Computed values

r²SCAN gives AlCa6Mg (0 0 1) (I4/mmm) (terminated by 2 Ca, with MgAl beneath) a work function of 2.90 eV.

HSE06 gives Pm on Na's site in RbNaZn2P2 (P-3m1) (remark: further charges may be stable; 4f levels left out) a transition level above valence band (+2/+1) of 0.95 eV and a transition level below conduction band (+2/+1) of 0.66 eV.